{"formula": "β-silicon carbide", "case": "Co substitutional on C, q = +2, S = 1/2, Co displaced into an interstitial-vacancy-like configuration, without electron-phonon scattering", "xc": "r²SCAN + T-matrix and Boltzmann transport", "remark": "this method missed its lab check on dopants that give free carriers; the defect's scattering is probably a little low; leaves out scattering by the defect's spin or reorientation; may not be converged in the phonon mesh; rough, as a distortion around the defect is nearly unstable", "critical defect density nc for a 10% loss of lattice thermal conductivity (LTC) at 300 K [cm^-3]": 1.6e+18, "critical defect density nc for a 50% loss of lattice thermal conductivity (LTC) at 300 K [cm^-3]": 2.5e+19}
{"formula": "(111)-oriented bixbyite In2O3 with a bare surface", "case": "O atom (bonded to C, and to 2 In of the surface) of intact adsorbed HCOOH, adsorbate coverage of 0.56 per nm²", "xc": "r²SCAN ΔSCF on r²SCAN+rVV10 geometries", "remark": "not checked against measurements; at best metastable, as a reacted form is lower; a bond of the surface opens", "EB(O 1s) − EB(O 1s, O bonded to C in HCOOH gas) [eV]": -3.06, "initial-state contribution to the O 1s core-level shift relative to O bonded to C in gas-phase HCOOH [eV]": -0.23, "final-state component ΔE_final of the O 1s shift from O bonded to C in HCOOH gas [eV]": -2.83}